r²SCAN run on monoclinic F5 Ni1 Y1 (#15) finished: bulk modulus = 101 GPa
r²SCAN run on La2AlRhO6 (R-3) finished: bulk modulus = 197 GPa
r2SCAN+rVV10 run on tetragonal Li1 S4 Tl1 Zn2 (#121) finished: bulk modulus = 58 GPa
r²SCAN run on orthorhombic Al1 Ca1 Nd1 O4 (#62) finished: bulk modulus = 125 GPa
r²SCAN run on tetragonal Ga1 Nd1 Ni1 (#129) finished: bulk modulus = 71 GPa
r²SCAN run on trigonal Ni1 S8 W4 (#164) finished: bulk modulus = 52 GPa
r2SCAN+rVV10 run on orthorhombic Ge1 Hf1 Te4 (#36) finished: bulk modulus = 29 GPa
r²SCAN run on MnAg5Sb2 (Pmm2) finished: bulk modulus = 75 GPa
r2SCAN+rVV10 run on tetragonal zirconium silicon selenide (#139) finished: bulk modulus = 108 GPa [experiment: ZrSiSe (tetragonal P4/nmm): bulk modulus = 80 GPa (298 K, Birch-Murnaghan fit, B0' = 16, high-pressure synchrotron XRD)]
r²SCAN run on hexagonal Pb3 Zn1 Zr5 (#193) finished: bulk modulus = 108 GPa
r²SCAN run on cubic Al1 Au1 Y2 (#225) finished: bulk modulus = 78 GPa
r²SCAN run on Ba2MoO4 (I4/mmm) finished: bulk modulus = 125 GPa
r2SCAN+rVV10 run on monoclinic As1 Ca1 Ge1 (#14) finished: bulk modulus = 51 GPa
r²SCAN run on rhombohedral C3 Mg2 N6 Zn1 (#167) finished: bulk modulus = 112 GPa
r²SCAN run on TaSiTe (P4/nmm) finished: bulk modulus = 44 GPa
r²SCAN run on monoclinic Al23 Ge6 Mo1 O48 (#6) finished: bulk modulus = 191 GPa
r²SCAN run on LaAcCoAlO6 (F-43m) finished: bulk modulus = 210 GPa
r²SCAN run on rhombohedral Al8 Mg3 S10 Sc2 Te8 (#166) finished: bulk modulus = 22 GPa
r²SCAN run on tetragonal Cu1 Si7 W4 (#99) finished: bulk modulus = 228 GPa
r²SCAN run on Na3V(SO4)3 (R-3) finished: bulk modulus = 40 GPa
r2SCAN+rVV10 run on monoclinic Dy1 S6 Y3 (#11) finished: bulk modulus = 79 GPa
r²SCAN run on tetragonal Ru4 Si3 Zn2 (#123) finished: bulk modulus = 208 GPa
r²SCAN run on monoclinic silver nickelate (#11) finished: bulk modulus = 88 GPa
r²SCAN run on monoclinic Ga24 La4 Pt9 (#12) finished: bulk modulus = 119 GPa
r2SCAN+rVV10 run on HgSO4 (Pmn21) finished: bulk modulus = 79 GPa
r2SCAN+rVV10 run on orthorhombic As5 Mg2 Sn2 Tl1 (#21) finished: bulk modulus = 54 GPa
r²SCAN run on trigonal Cs1 Mo6 N21 Ti12 (#162) finished: bulk modulus = 146 GPa
r²SCAN run on cubic Sb1 Ta3 (#223) finished: bulk modulus = 199 GPa
r2SCAN+rVV10 run on trigonal Bi3 S1 Te2 (#164) finished: bulk modulus = 33 GPa
r2SCAN+rVV10 run on triclinic Ga3 Li1 Mg1 Se6 Si1 Te2 (#1) finished: bulk modulus = 35 GPa
r²SCAN run on Fe4ZnC2 (Pnma) finished: bulk modulus = 168 GPa
r²SCAN run on tetragonal Cs1 Ir4 Nd1 Si4 (#99) finished: bulk modulus = 63 GPa